| compound | symmetry | case | method | remark | result |
|---|---|---|---|---|---|
| monoclinic hafnium oxide | P2$_{1}$/c, #14 | hafnium-site vanadium, charge -2, spin 3/2, about C1 symmetry, nucleus: O with 3 Hf at 2.07 to 2.12 Å, 2.67 Å from the atom with the most spin | HSE | - | p contribution to the site's PAW-sphere spin magnetisation 0.012 electrons |
| hydroxylated anatase TiO$_{2}$(001) at a terminal OH coverage of 4.7 nm⁻² | - | N atom (in C5H9N2, which has no bond to the surface; bonded to 3 C; one of 2 alike) of reacted 1,3-dimethylimidazol-2-ylidene (turned into C5H9N2 (with H from the slab, with no bond to the surface)), adsorbed at a surface density of 0.78 × 10¹⁴ per cm² | HSE06 ΔSCF on r2SCAN+rVV10 geometries | not checked against measurements; the real surface's full reconstruction is left out; other products may be lower | N 1s XPS shift relative to N bonded to 3 C in IMe vapor 2.12 eV |
| monoclinic zirconia | - | Nb$_{Zr}$-Cl$_{O}$, charge +1, spin 1/2, on the O site with 3 Zr at a mean 2.09 Å, about C1 symmetry, nucleus: Zr with 7 O at 2.04 to 2.26 Å, 3.35 Å from the atom with the most spin | DD-PBE0 on HSE06 geometries | - | spin-up minus spin-down electron count in the atom's Voronoi cell 0.007 electrons |
| reconstructed amorphous Al$_{2}$O$_{3}$ with OH, plus 5.4 HF per nm² | - | recoil ejection of H2O from the surface, kick to the intact H$_{2}$O along the outward normal, no covalent anchoring, O sitting 0.96 Å lower than the highest atom, cell area 1.11 nm², 0 K | r2SCAN molecular dynamics | not checked against measurements; may be off, as the trajectory didn't conserve energy well; a learned potential made the glass; the threshold for a recoil of one of its atoms alone could be quite different | critical recoil energy 1.12 eV; minimum recoil energy for ejection over the removal energy at frozen geometry 0.92 |
| clean NiAl(110) surface | - | ordered monolayer of the phosphonic acid C10H6F17O3P (R-PO(OH)2 → RPO3* + H2, R = 1H,1H,2H,2H-perfluorodecyl), surface density 2.89 molecules per nm², 1 in each cell | BEEF-vdW on rev-vdW-DF2 geometries | this kind of calculation missed its lab check; such changes were mostly too negative | work function change upon coating 0.22 eV |
| clean TiN(100) | - | surface Ti atom (bonded to 5 N, and to N of the adsorbate; 0.2 Å above the adsorbate-free surface's top heavy atom) beside the adsorbed product of the step SiH2(NHtBu)2 → SiH2(NHtBu)* + NHtBu*, adsorbed at a surface density of 0.86 × 10¹⁴ per cm² | RPBE ΔSCF on r2SCAN+rVV10 geometries | its lab check passed, but had no case like this; the program warned about the relaxation's electronic state; its calibration, in a metal, may not carry over; the product may have lower forms | E$_{B}$(Ti 2p3/2) (E$_{F}$ = 0, calibrated to one experimental line) 455.21 eV |
| the reaction Al(CH3)2Cl* → Al(CH3)2* + Cl* on Al/Ir-terminated IrAl(110) precovered with 2.9 CH2CHCH2 per nm² | - | 1.02 nm² cell | RPBE//rev-vdW-DF2 | the layer rearranges into a higher form than its reference, and a lower one may exist; the clean surface's value is doubtful | ΔΔE_TS (covered − clean, each vs. gas phase) 1.61 eV |
| substitutional nitrogen impurity (N_O) in amorphous In-Ga-Zn-O of composition In:Ga:Zn = 1:1:4 | - | average over sites | DD-PBE0 | a learned potential made the glass; not checked against measurements, and a related check on crystals missed; a single hole may be bound too weakly | effective U of the defect 0.23 eV |
| extra Sc atom in fluorosilicate glass (SiOF) with 7% F | - | net charge +3, Fermi energy at midgap, cell average over ground-state sites | r²SCAN | not checked against measurements; the glass is a bond-switching model | solution energy referenced to bulk Sc 2.08 eV; incorporation energy relative to an isolated Sc atom -1.93 eV |
| reaction AlH(CH3)2* → AlH(CH3)* + CH3* on Al-terminated γ-TiAl(110) precovered with 17.5 Al per nm² | - | in-plane cell area 1.37 nm² | harmonic transition-state theory on rev-vdW-DF2 | this method missed its lab check on clean surfaces' barriers; the barrier may be far too high, as the top wasn't joined to the reactant; no saddle, as the path falls straight to the products | log10 of the site-normalized backward rate constant in s⁻¹ at unit coverages, 300 °C 8.7; log10 of the reaction probability per gas-surface collision at 300 °C 0.0 |
| one O atom on free-standing single-layer 1H-WSe$_{2}$ with an opposite-face Se divacancy of minimal separation | - | - | RPBE-D3(0) on r2SCAN+rVV10 geometries | r2SCAN+rVV10 missed the one such barrier measured; bonds of the sheet break open; only between two bound sites, not for getting free; assumes that the spin changes freely; leaving the opening costs more; partly strain, at r2SCAN+rVV10's lattice constant | activation energy for crossing the sheet from the site where it lands 1.78 eV |
| bare Cu(100) surface | - | O atom (bonded to H and C, and to Cu of the surface; donating an H bond to O) of intact adsorbed hexafluoroacetylacetone (enol), adsorbed at a surface density of 0.99 × 10¹⁴ per cm² | RPBE ΔSCF on r2SCAN+rVV10 geometries | not checked against measurements | core-level O 1s binding-energy shift (relative to O bonded to H and C in gaseous Hhfac, after adding the adsorbate-free surface's work function) -3.40 eV |